Simulation summary

ZrTi₂O₆ (C222, orthorhombic); MACE-MPA-0 (machine-learned potential); formation energy: -3.19 eV/atom
MgSn₂ZnO₄ (P4mm, tetragonal); LDA (remark: doubtful: it includes the strain energy of another functional's geometry); formation energy: -1.52 eV/atom
TiTaNb₂N₄ (R3̄m, rhombohedral); LDA (remark: doubtful: it includes the strain energy of another functional's geometry); formation energy: -1.83 eV/atom
CdBa₂Ca₂Pd₃O₈ (P4/mmm, tetragonal); PBEsol; formation energy: -1.68 eV/atom
Y₄MnFe₃Si₄ (P4̄m2, tetragonal); PBEsol; formation energy: -0.68 eV/atom
Li6SiWS8 (P-42m); r2SCAN (remark: doubtful: it includes the strain energy of another functional's geometry); formation energy: -1.11 eV/atom
ZnSn₃O₄ (P4mm, tetragonal); SevenNet-l3i5 (machine-learned potential) (remark: doubtful: it includes the strain energy of another functional's geometry); formation energy: -1.19 eV/atom
Ba₂H₃NSe₆ (P6̄2m, hexagonal); r2SCAN; formation energy: -0.61 eV/atom
NaBiSe2 (R-3m); PBEsol; formation energy: -0.73 eV/atom
NbWO₄ (Cmmm, orthorhombic); r2SCAN; formation energy: -2.35 eV/atom
Mg₂Pb₂Se₃Te (P3m1, trigonal); PET-MAD-S 1.6 (machine-learned potential); formation energy: -0.86 eV/atom
Ni₂InAs (Pmn2₁, orthorhombic); r2SCAN; formation energy: -0.25 eV/atom